| Crystal | Space group | Theory | Remark | Result |
|---|---|---|---|---|
| monoclinic BaGeS2 | Pm | r2SCAN+SOC | doubtful: it includes the strain energy of another functional's geometry | E_f -1.40 eV per atom |
| Ti3SSe5 | P3m1 | optB88-vdW | - | density of states within about 0.2 eV of the Fermi energy 0.327 states/eV per atom |